Simulation summary

We ran r2SCAN+rVV10 on Pm-3m PrCd(100) on I-42d AgAlSe2(101) and found that its shortest interatomic distance across the interface is 2.83 angstrom and its interfacial dipole is -1.31 eV.
When cubic lanthanum (111) on top of orthorhombic RuGa2 (010) is calculated with r2SCAN+rVV10, the shortest interatomic distance across the interface is 2.65 angstrom and the interfacial dipole is -1.51 eV.
When cubic magnesium phosphide (110) on top of cubic carbon (110) is calculated with r2SCAN+rVV10, the shortest interatomic distance across the interface is 1.91 angstrom.
We ran r2SCAN+rVV10 on hexagonal thulium (0001) on top of orthorhombic palladium diselenide (001) and found that its shortest interatomic distance across the interface is 2.64 angstrom and its interfacial dipole is -1.01 eV.
When P6/mmm YSi2(10-10) on P4/nmm LaSF(001) is calculated with r2SCAN+rVV10, the shortest interatomic distance across the interface is 2.87 angstrom and the interfacial dipole is -0.09 eV.
When cubic nickel disilicide (111) on top of trigonal GST (0001) is calculated with r2SCAN+rVV10, the shortest interatomic distance across the interface is 2.86 angstrom and the interfacial dipole is 0.19 eV.
We ran r2SCAN+rVV10 on P-6m2 MoP(10-10) on Pnma SrSnO3(001) and found that its shortest interatomic distance across the interface is 1.59 angstrom and its interfacial dipole is 1.21 eV.
We ran r2SCAN+rVV10 on monoclinic Pt3Si (110) on top of orthorhombic magnesium dititanate (110) and found that its shortest interatomic distance across the interface is 1.71 angstrom and its interfacial dipole is 1.12 eV.
When cubic copper (100) on top of cubic gallium arsenide (100) is calculated with r2SCAN+rVV10, the shortest interatomic distance across the interface is 2.38 angstrom and the interfacial dipole is -1.11 eV.
When orthorhombic CaAg (001) on top of cubic zinc selenide (110) is calculated with r2SCAN+rVV10, the shortest interatomic distance across the interface is 2.63 angstrom and the interfacial dipole is -1.60 eV.
When orthorhombic BaPdS2 (010) on top of cubic silicon (111) is calculated with r2SCAN+rVV10, the shortest interatomic distance across the interface is 2.22 angstrom.
We ran r2SCAN+rVV10 on Pm-3m VRh3(110) on F-43m SiGe(110) and found that its shortest interatomic distance across the interface is 2.31 angstrom and its interfacial dipole is -1.00 eV.